the gas-phase ion-pair formation e⁻ + GeH(OH) → Ge(OH)⁺ + H⁻ + e⁻ was studied in CCSD(T)//ωB97X-D3(BJ) (remark: not checked against measurements), where its 0 K thermochemical threshold energy equals 9.03 eV.
the gas-phase reaction SiCl3OH → SiCl2O + HCl was studied in ωB97M-V//PBE0-D3(BJ) (remark: not checked against measurements), where its ΔH_rxn at 298 K equals 285.3 kJ mol⁻¹.
Si2H6 adsorbed on Ru(0001), with a quarter layer of O in hcp hollows (2×2) (coverage 0.99 per nm², reacted: split into 2 × SiH2 (on O and Ru) and 2 × H (on Ru), 2 Si-H and 1 Si-Si bonds opened) was studied in vdW-DF2, where its shortest bond from adsorbate Si to surface Ru equals 2.41 Å.
The etch step *Ga + *OH + HF(g) → *Ga-F + H2O(g) (HF turning OH into H2O, with its F going to Ga) on amorphous InGaZnO4 slab with an areal density of 6.9 OH per nm² (1.16 nm² cell) was studied in transition-state theory on HSE06-D3(BJ)//r2SCAN+rVV10 (remark: not checked against measurements; one patch of a glass that a learned potential made; the barrier may be largely the molecule's release from another site; the products lie above the transition state; the surface is metastable, as it has a lower form), where its log10 of the rate per vacant site in s⁻¹ for barrier crossing from the gas phase, 1 Torr and 600 °C equals 4.1, its base-10 logarithm of the forward rate constant in s⁻¹ at 25 °C, with the adsorbed state as the initial state equals 6.7, its base-10 logarithm of the forward rate constant in s⁻¹ at 250 °C, with the adsorbed state as the initial state equals 8.9 and its base-10 logarithm of the forward rate constant in s⁻¹ at 600 °C, with the adsorbed state as the initial state equals 10.1.
the gas-phase ion-pair formation e⁻ + SiCl(NMe2)2 → SiCl(NMe2)⁺ + NMe2⁻ + e⁻ was studied in r2SCAN-D4//ωB97X-D3(BJ) (remark: not checked against measurements), where its 0 K thermochemical threshold energy equals 9.88 eV.
Within ωB97M-V//ωB97X-D3(BJ), the gas-phase dissociation MoCp(OH)2⁺ → Mo(OH)2⁺ + Cp (remark: not checked against measurements; a ground state's spin is unsure) is found to have an energy change on dissociation at 0 K of 4.43 eV.
The reaction Ba* + 2 F* + 2 Hacac(g) → Ba vacancy + Ba(acac)2(g) + 2 HF(g) at a top Ba atom (originally bonded to 7 F) on BaF2(111) (1.48 nm² cell) was studied in rev-vdW-DF2//r2SCAN+rVV10 (remark: r2SCAN+rVV10 missed its lab check on which materials etch), where its net reaction energy per atom removed equals 5.18 eV.
Within scalar-relativistic PBE0, a single gas-phase pair of neutral Sb and Te atoms (lowest electronic state found, relative to the separate atoms) (remark: not checked against measurements) is found to have an energy relative to the separated atoms at R = 2.4 Å of -2.531 eV.